Simulation summary

| Compound | Functional | Remark | Result |
|---|---|---|---|
| Ti(CH3)2(a) → Ti(CH3)(a) + CH3(a), TiN(100), N/Ti termination | rev-vdW-DF2 | - | breaking Ti-C bond distance at the TS 2.88 angstrom; magnitude of the imaginary frequency at the transition state in the rigid-slab approximation 123 cm-1; net Bader charge of the adsorbate at the transition state 0.14 e; ZPE(TS) − ZPE(reactant state) -0.05 eV |
| reaction Ti(N(CH3)2)3(Cp)* + H* → Ti(N(CH3)2)3* + CpH* on Si-terminated C54-TiSi2(111) | rev-vdW-DF2 | the saddle is only one stage's, and another may be higher; DFT didn't follow the whole path | breaking Ti-C bond distance at the TS 2.25 angstrom; C-H bond length in the transition state (forming bond) 1.52 angstrom; magnitude of the imaginary frequency at the transition state in the rigid-slab approximation 1106 cm-1; net Bader charge of the adsorbate at the transition state -0.32 e; ZPE(TS) − ZPE(reactant state) -0.17 eV |